Simulation summary

Q: What does r2SCAN give for Cu6Ga6Sn [Immm]?
A: The states at the Fermi level is 0.30 per eV per atom.